Relaxed structures from a DFT study of the reaction In(CH3)2* → InCH3* + CH3* (decomposition of an adsorbed fragment; the group's CH3 moves to a surface Al atom that is three or more bonds from its site, and its In atom bonds to a surface As atom that is two bonds from its site) at two bonded surface atoms (Al-CH3 and As-In(CH3)2) on otherwise clean AlAs(110)

They can include metastable forms and reference structures, such as a clean host or a free molecule. Learned potentials proposed many of the starting structures, and made any amorphous part.

A slab (Al30As30C3H21In), relaxed in r2SCAN+rVV10 with the first 24 atoms held:
85
Lattice="12.0183 0 0 0 11.331 0 0 0 27.5" pbc="T T F"
H 0 0.912 6
H 4.006 0.912 6
H 8.012 0.912 6
H 2.003 3.366 6.041
H 6.009 3.366 6.041
H 10.015 3.366 6.041
H 0 6.578 6
H 4.006 6.578 6
H 8.012 6.578 6
H 2.003 9.031 6.041
H 6.009 9.031 6.041
H 10.015 9.031 6.041
Al 0 0 7.29
Al 4.006 0 7.29
Al 8.012 0 7.29
As 2.003 4.249 7.29
As 6.009 4.249 7.29
As 10.015 4.249 7.29
Al 0 5.665 7.29
Al 4.006 5.665 7.29
Al 8.012 5.665 7.29
As 2.003 9.915 7.29
As 6.009 9.915 7.29
As 10.015 9.915 7.29
As -0.001 1.344 9.318
As 4.008 1.344 9.318
As 8.012 1.348 9.316
Al 2.004 2.755 9.25
Al 6.008 2.766 9.27
Al 10.015 2.762 9.268
As 0 7.019 9.315
As 4.008 7.004 9.329
As 8.011 7.012 9.317
Al 2.012 8.425 9.27
Al 6.004 8.423 9.265
Al 10.011 8.425 9.263
As 2.007 4.191 11.245
As 6.007 4.166 11.294
As 10.013 4.169 11.297
Al 4.02 5.611 11.338
Al 8.005 5.594 11.298
Al 12.013 5.601 11.292
As 2.005 9.811 11.311
As 6.013 9.81 11.3
As 10.01 9.809 11.299
Al 4.013 11.237 11.284
Al 8.01 11.246 11.284
Al 12.015 11.23 11.28
Al 2.016 2.763 13.233
As 4.026 1.366 13.273
As 7.998 1.368 13.272
As 12.013 1.364 13.265
As 0.015 7.031 13.316
As 8 7.014 13.314
Al 6.009 2.83 13.385
Al 10.003 2.779 13.355
As 4.005 6.97 13.37
Al 2.051 8.447 13.4
Al 5.975 8.43 13.378
Al 10.004 8.434 13.376
Al 11.91 5.168 14.842
Al 8.007 10.859 14.825
Al 11.989 10.867 14.841
Al 7.969 5.155 14.868
Al 4.031 10.879 14.862
As 2.034 4.133 15.275
Al 4.141 5.562 15.42
As 6.017 3.976 15.523
As 9.972 3.97 15.521
As 1.998 9.746 15.52
As 6.018 9.687 15.505
As 10.003 9.679 15.499
H 4.648 1.441 16.711
H 11.21 1.392 16.731
In 1.918 1.951 16.759
C 3.954 6.572 17.086
H 3.046 7.181 17.1
H 4.802 7.245 17.241
C 3.867 1.328 17.467
C 12.002 1.299 17.476
H 0.031 0.283 17.867
H 3.844 0.309 17.854
H 3.915 5.886 17.938
H 4.14 2.009 18.278
H 11.735 1.98 18.289

A slab (Al30As30C3H21In), relaxed in r2SCAN+rVV10 with the first 24 atoms held:
85
Lattice="12.0183 0 0 0 11.331 0 0 0 27.5" pbc="T T F"
H 0 0.912 6
H 4.006 0.912 6
H 8.012 0.912 6
H 2.003 3.366 6.041
H 6.009 3.366 6.041
H 10.015 3.366 6.041
H 0 6.578 6
H 4.006 6.578 6
H 8.012 6.578 6
H 2.003 9.031 6.041
H 6.009 9.031 6.041
H 10.015 9.031 6.041
Al 0 0 7.29
Al 4.006 0 7.29
Al 8.012 0 7.29
As 2.003 4.249 7.29
As 6.009 4.249 7.29
As 10.015 4.249 7.29
Al 0 5.665 7.29
Al 4.006 5.665 7.29
Al 8.012 5.665 7.29
As 2.003 9.915 7.29
As 6.009 9.915 7.29
As 10.015 9.915 7.29
Al 1.999 2.752 9.249
As 4.008 1.338 9.337
As 8.022 1.346 9.313
As 12.008 1.347 9.314
Al 6.015 2.754 9.252
Al 10.015 2.772 9.27
As 4.004 7.019 9.309
As 8.017 7.011 9.328
As 12.016 6.999 9.338
Al 1.994 8.422 9.264
Al 6.011 8.42 9.26
Al 10.023 8.425 9.27
As 2.003 4.19 11.233
As 6.006 4.19 11.243
As 10.021 4.162 11.301
Al 4.002 5.616 11.298
Al 8.028 5.588 11.313
As 1.971 9.819 11.298
As 6.041 9.818 11.291
As 10.016 9.785 11.328
Al 4.004 11.193 11.284
Al 8.034 11.25 11.283
Al 11.997 11.251 11.284
Al 12.009 5.602 11.352
Al 2.003 2.809 13.246
As 3.995 7.096 13.234
As 0.005 1.385 13.272
As 4.002 1.356 13.321
As 8.014 1.388 13.264
Al 6.002 2.794 13.254
Al 10.025 2.814 13.385
As 0.016 6.903 13.423
As 8.015 6.951 13.376
Al 1.948 8.43 13.367
Al 6.027 8.43 13.355
Al 10.059 8.375 13.412
Al 4.013 10.745 14.8
Al 8.027 10.865 14.797
Al 12.01 10.867 14.815
Al 8.118 5.097 14.976
As 2.086 4.197 15.234
As 5.891 4.158 15.285
Al 4.008 5.782 15.271
Al 11.904 5.495 15.523
As 1.978 9.694 15.498
As 6.048 9.672 15.482
As 10.014 9.703 15.496
As 10.043 3.873 15.581
In 3.882 2.61 16.269
C 4.054 6.678 17.013
H 3.254 7.415 17.121
C 0 6.557 17.156
H 0.872 7.215 17.16
H 5.003 7.2 17.166
H 11.133 7.187 17.278
H 5.016 0.482 17.579
C 4.141 1.096 17.791
H 3.94 5.949 17.823
H 3.25 0.477 17.877
H 0.068 5.898 18.028
H 4.301 1.648 18.72

A slab (Al30As30C3H21In), relaxed in r2SCAN+rVV10 with the first 24 atoms held:
85
Lattice="12.0183 0 0 0 11.331 0 0 0 27.5" pbc="T T F"
H 0 0.912 6
H 4.006 0.912 6
H 8.012 0.912 6
H 2.003 3.366 6.041
H 6.009 3.366 6.041
H 10.015 3.366 6.041
H 0 6.578 6
H 4.006 6.578 6
H 8.012 6.578 6
H 2.003 9.031 6.041
H 6.009 9.031 6.041
H 10.015 9.031 6.041
Al 0 0 7.29
Al 4.006 0 7.29
Al 8.012 0 7.29
As 2.003 4.249 7.29
As 6.009 4.249 7.29
As 10.015 4.249 7.29
Al 0 5.665 7.29
Al 4.006 5.665 7.29
Al 8.012 5.665 7.29
As 2.003 9.915 7.29
As 6.009 9.915 7.29
As 10.015 9.915 7.29
Al 1.998 2.753 9.25
As 4.006 1.338 9.336
As 8.022 1.347 9.313
As 12.009 1.347 9.314
Al 6.014 2.753 9.252
Al 10.017 2.771 9.27
As 4.004 7.019 9.308
As 8.017 7.01 9.328
As 12.015 6.999 9.338
Al 1.993 8.421 9.263
Al 6.012 8.42 9.259
Al 10.022 8.425 9.27
As 2.003 4.191 11.233
As 6.006 4.19 11.242
As 10.021 4.161 11.302
Al 4.002 5.615 11.298
Al 8.028 5.587 11.313
As 1.969 9.819 11.296
As 6.04 9.818 11.29
As 10.015 9.784 11.328
Al 4.003 11.193 11.284
Al 8.033 11.249 11.282
Al 11.996 11.251 11.285
Al 12.008 5.602 11.353
Al 2.003 2.807 13.245
As 3.993 7.097 13.232
As 0.004 1.385 13.273
As 4.002 1.354 13.316
As 8.014 1.386 13.264
Al 6.001 2.79 13.25
Al 10.023 2.815 13.386
As 0.015 6.905 13.422
As 8.014 6.951 13.376
Al 1.948 8.432 13.367
Al 6.025 8.431 13.353
Al 10.058 8.377 13.411
Al 4.016 10.747 14.798
Al 8.027 10.863 14.798
Al 12.011 10.867 14.815
Al 8.116 5.098 14.977
As 2.081 4.198 15.232
As 5.886 4.158 15.28
Al 4.002 5.783 15.267
Al 11.902 5.497 15.522
As 1.98 9.696 15.498
As 6.048 9.669 15.482
As 10.015 9.703 15.497
As 10.042 3.874 15.582
In 3.879 2.623 16.284
C 4.053 6.67 17.014
H 3.276 7.432 17.115
C 12.017 6.559 17.155
H 0.859 7.232 17.15
H 5.016 7.158 17.185
H 11.121 7.173 17.285
H 4.895 0.404 17.554
C 4.098 1.102 17.805
H 3.903 5.941 17.818
H 3.157 0.575 17.949
H 0.085 5.903 18.026
H 4.369 1.642 18.713

A slab (Al30As30C3H21In), relaxed in r2SCAN+rVV10 with the first 24 atoms held:
85
Lattice="12.0183 0 0 0 11.331 0 0 0 27.5" pbc="T T F"
H 0 0.912 6
H 4.006 0.912 6
H 8.012 0.912 6
H 2.003 3.366 6.041
H 6.009 3.366 6.041
H 10.015 3.366 6.041
H 0 6.578 6
H 4.006 6.578 6
H 8.012 6.578 6
H 2.003 9.031 6.041
H 6.009 9.031 6.041
H 10.015 9.031 6.041
Al 0 0 7.29
Al 4.006 0 7.29
Al 8.012 0 7.29
As 2.003 4.249 7.29
As 6.009 4.249 7.29
As 10.015 4.249 7.29
Al 0 5.665 7.29
Al 4.006 5.665 7.29
Al 8.012 5.665 7.29
As 2.003 9.915 7.29
As 6.009 9.915 7.29
As 10.015 9.915 7.29
As 0 1.337 9.335
As 4.016 1.347 9.313
As 8.002 1.346 9.314
Al 2.008 2.753 9.25
Al 6.008 2.771 9.269
Al 10.011 2.753 9.251
As 0.002 7.019 9.308
As 4.01 6.999 9.338
As 8.008 7.011 9.327
Al 2.014 8.421 9.263
Al 6.003 8.425 9.27
Al 10.013 8.42 9.26
As 2.003 4.189 11.235
As 10.019 4.19 11.241
As 6.005 4.161 11.302
Al 0.004 5.615 11.297
Al 7.997 5.589 11.313
As 2.035 9.82 11.295
As 6.007 9.783 11.328
As 9.983 9.817 11.292
Al 0 11.192 11.282
Al 7.989 11.248 11.283
Al 4.027 11.25 11.282
Al 4.016 5.601 11.353
Al 2.005 2.803 13.246
Al 10.025 2.792 13.248
As 0.013 7.098 13.23
As 0.005 1.354 13.312
As 4.005 1.383 13.27
As 8.011 1.385 13.265
Al 6.003 2.814 13.385
As 3.989 6.902 13.424
As 8.01 6.953 13.375
Al 2.059 8.432 13.365
Al 5.966 8.374 13.412
Al 10.001 8.433 13.359
Al 12.014 10.753 14.799
Al 4.02 10.865 14.813
Al 8.002 10.86 14.798
Al 7.897 5.099 14.973
As 1.913 4.188 15.238
As 10.13 4.166 15.276
Al 0 5.785 15.265
Al 4.106 5.492 15.526
As 2.032 9.697 15.495
As 6.014 9.701 15.498
As 9.984 9.675 15.488
As 5.976 3.873 15.583
In 0.096 2.627 16.286
C 11.962 6.684 17.005
H 0.662 7.505 17.072
C 3.988 6.554 17.158
H 10.97 7.099 17.201
H 3.102 7.192 17.174
H 4.862 7.203 17.268
H 10.883 0.61 17.661
H 0.636 0.381 17.781
C 11.842 1.105 17.797
H 0.176 5.981 17.813
H 3.948 5.895 18.031
H 11.849 1.641 18.748
